{"formula": "Ba3In2O6", "sg": "R-3c", "xc": "DFT (r2SCAN)", "bulk modulus [GPa]": 96}
{"formula": "YIrTe4 (301) surface", "sg": "Pnma", "xc": "r²SCAN+rVV10", "surface energy σ [J/m^2]": 0.6}
{"formula": "PdSnTe3", "sg": "R-3m", "xc": "r²SCAN+rVV10", "bulk modulus [GPa]": 41}
{"formula": "Ba4GeO", "sg": "Cmcm", "case": "(101) surface", "xc": "DFT (r2SCAN)", "electron work function [eV]": 2.1}